Simulation summary

| Crystal | Space group | Case | Functional | Result |
|---|---|---|---|---|
| cubic Laves phase LaNi₂ | - | - | HSE06 | lowest zone-center optical phonon frequency (negative if imaginary) 88.90 cm⁻¹ |
| Zr2P2O | C2/m | - | PBEsol | lowest zone-center optical phonon frequency (negative if imaginary) 103.5 cm⁻¹ |
| trigonal NiPtSn₂ | P3̄m1 | - | HSEsol | lowest zone-center optical phonon frequency (negative if imaginary) 128.1 cm⁻¹ |
| rhombohedral Ti₃N | R3̄c | - | MACE-MPA-0 (machine-learned potential) | lowest zone-center optical phonon frequency (negative if imaginary) 131.7 cm⁻¹ |
| Zr4Ru | I4/m | - | r2SCAN | lowest zone-center optical phonon frequency (negative if imaginary) 77.70 cm⁻¹ |
| trigonal Be₃CdZn₂Se₆ | P3m1 | - | PBEsol | lowest zone-center optical phonon frequency (negative if imaginary) 28.96 cm⁻¹; mean electronic dielectric constant ε_∞ 6.783; κ_l,avg (300 K) 6.664 W/m·K; κ_L perpendicular to c at 300 K 8.730 W/m·K; average κ_L at 300 K (isotopically pure) 7.161 W/m·K; long-wavelength refractive index n_∞ averaged over polarisation directions 2.604 |
| ZrCu2Sn | P63/mmc | - | PBEsol | lowest zone-center optical phonon frequency (negative if imaginary) 93.92 cm⁻¹; basal-plane ρ_e-ph at 300 K 31.18 micro-ohm cm; phonon-limited electrical resistivity ρ_c at 300 K 31.50 micro-ohm cm; electron-phonon coupling parameter 0.195; electron mean free path at 300 K 15.13 nm |
| tetragonal GaGe₂Sb | I4̄2d | - | PET-OMat-S (machine-learned potential) | lowest zone-center optical phonon frequency (negative if imaginary) 55.59 cm⁻¹; κ_l,avg (300 K) 13.49 W/m·K; κ_L perpendicular to c at 300 K 13.81 W/m·K; κ_L,c(300 K) 12.86 W/m·K; average κ_L at 300 K (isotopically pure) 13.88 W/m·K |
| tetragonal Rb₂TeCl₄I₂ | I4/mmm | at 4.5 GPa | r2SCAN | lowest zone-center optical phonon frequency (negative if imaginary) -49.15 cm⁻¹; mean electronic dielectric constant ε_∞ 4.655; long-wavelength refractive index n_∞ averaged over polarisation directions 2.158; birefringence (n_e − n_o) 0.365 |
| trigonal In₂GeSTe₂ | P3m1 | - | PET-OMat-S (machine-learned potential) | lowest zone-center optical phonon frequency (negative if imaginary) 47.71 cm⁻¹ |
| Ni7Hg | Fm-3m | - | r2SCAN | lowest zone-center optical phonon frequency (negative if imaginary) 85.63 cm⁻¹ |
| rhombohedral Ga₃Al₂N₂As₃ | R3m | - | SevenNet-l3i5 (machine-learned potential) | lowest zone-center optical phonon frequency (negative if imaginary) 37.98 cm⁻¹ |